compound	space group	system	functional	remark	result
CuHg2GaTe2SeS	No. 1	-	PBEsol	-	enthalpy of formation -0.25 eV/atom
Mo3WO12	P1	-	r2SCAN	without LO-TO splitting	maximum zone-center phonon frequency (no LO-TO splitting) 1038 cm⁻¹
Pd-Al compound PdAl2	No. 225	applied [110]–[001] shear of +2.25%	HSE06	-	calculated energy gap 0.00 eV
RbKBaSrBr6	No. 146	in the RbKBaSrI6 lattice	r2SCAN	-	mean high-frequency relative permittivity 2.292; static refractive index n(0) averaged over directions 1.514; refractive index difference ne − no 0.001
pyrite-type SiN2	-	+2.4% equibiaxial strain in (001), other strain components zero	GFN1-xTB (tight binding)	-	elastic strain energy 19.69 meV/atom; mean in-plane normal stress in the tension-positive convention 16.05 GPa
InBPSb	No. 25	-	HSE06	without LO-TO splitting	maximum zone-center phonon frequency (no LO-TO splitting) 791 cm⁻¹
PbSn4Se5 (lead tin selenide)	No. 166	-	MACE-MPA-0 (machine-learned potential)	-	lowest optical phonon frequency at Γ (imaginary shown as negative) 33.25 cm⁻¹
Ag-Sn compound Ag4Sn	No. 12	-	PET-MAD-S 1.6 (machine-learned potential)	doubtful; without LO-TO splitting	maximum zone-center phonon frequency (no LO-TO splitting) 130 cm⁻¹
GaAlPSb	No. 156	-	r2SCAN	-	lowest optical phonon frequency at Γ (imaginary shown as negative) 71.90 cm⁻¹; lattice thermal conductivity (κxx + κyy + κzz)/3 at room temperature 32.36 W m-1 K-1; phonon thermal conductivity κph in the plane normal to c at room temperature 36.72 W m-1 K-1; c-axis component of the lattice thermal conductivity tensor at room temperature 23.62 W m-1 K-1; κl,avg (300 K, no isotope scattering) 33.12 W m-1 K-1
CaAlF6	Fm-3m	-	LDA	-	mean atomic volume 15.6 A^3/atom
rock-salt ZrN	Fm-3m	+6.75% shear strain between [001] and [110]	AM05	-	density of states within about 0.2 eV of the Fermi energy 0.306 states/eV per atom; mean Fermi speed 10.44 10⁵ m/s; stress in shear 8.176 GPa
ZrSiC2	No. 156	pressurized to 10 GPa	HSE06	-	calculated energy gap 1.33 eV
Hf-Ti-Mo-Pt compound HfTiMoPt	No. 99	-	r2SCAN	-	unit cell dimension a 3.258 Å; unit-cell parameter c 6.348 Å; density ρ 12.75 g/cm^3; average nearest-neighbor distance 2.766 Å
Rb2SrCd2S4 (rubidium strontium cadmium sulfide)	No. 12	(001) biaxial strain, ε = +2%	TM	-	calculated energy gap 1.70 eV
LiSc2NbO6 (lithium scandium niobium oxide)	No. 146	-	MACE-MPA-0 (machine-learned potential)	without LO-TO splitting	maximum zone-center phonon frequency (no LO-TO splitting) 704 cm⁻¹
Au-Cu compound Au3Cu	No. 221	-	PBEsol	doubtful	density of states within about 0.2 eV of the Fermi energy 0.319 states/eV per atom